First-principles data

DD-r2SCANH with spin-orbit coupling predicts that zircon-type AsO$_{4}$Sc has a difference between the lowest direct and fundamental band gaps (E$_{dir}$ − E$_{g}$) in DD-r2SCANH of 0.00 eV.

DD-r2SCANH with spin-orbit coupling predicts that AlO$_{6}$ScSrTi [R3, no. 146] has a difference between the lowest direct and fundamental band gaps (E$_{dir}$ − E$_{g}$) in DD-r2SCANH of 0.00 eV.

DD-r2SCANH with spin-orbit coupling predicts that LiO$_{6}$PaU [Pbcn, no. 60] has a difference between the lowest direct and fundamental band gaps (E$_{dir}$ − E$_{g}$) in DD-r2SCANH of 0.01 eV.

DD-r2SCANH with spin-orbit coupling gives K$_{2}$O$_{3}$Sn [Pnma, no. 62] a difference between the lowest direct and fundamental band gaps (E$_{dir}$ − E$_{g}$) in DD-r2SCANH of 0.00 eV.

DD-r2SCANH with spin-orbit coupling gives ordered BaHf$_{0.5}$Ti$_{0.5}$S$_{3}$ [P2$_{1}$/c, no. 14] a difference between the lowest direct and fundamental band gaps (E$_{dir}$ − E$_{g}$) in DD-r2SCANH of 0.00 eV.

DD-r2SCANH gives AlN [P6$_{3}$/mmc, no. 194] a difference between the lowest direct and fundamental band gaps (E$_{dir}$ − E$_{g}$) in DD-r2SCANH of 0.32 eV.

DD-r2SCANH with spin-orbit coupling predicts that MgHfSe3 [R-3] has a difference between the lowest direct and fundamental band gaps (E$_{dir}$ − E$_{g}$) in DD-r2SCANH of 0.61 eV.

DD-r2SCANH with spin-orbit coupling predicts that Ba$_{2}$LiO$_{6}$Tc [Fm$\bar{3}$m, no. 225] has a difference between the lowest direct and fundamental band gaps (E$_{dir}$ − E$_{g}$) in DD-r2SCANH of 0.06 eV.